Simulation summary

## InGa2As3 (I-4m2), +1.2% biaxial strain in the (001) plane
DFT (PBEsol) results
a: 4.149 Å
c lattice constant: 17.27 Å
mass per unit volume: 5.352 g/cc
mean nearest-neighbor separation: 2.503 Å
minimum distance from Ga to its nearest neighbors: 2.479 Å
maximum first-shell bond length around gallium: 2.486 Å

## Au2Ag3In5Sn2 (Cm, monoclinic)
DFT (PBEsol) results
a: 10.28 Å
b: 4.533 Å
c lattice constant: 11.77 Å
mass per unit volume: 9.751 g/cc
mean nearest-neighbor separation: 2.869 Å
β (conventional cell): 108.2 °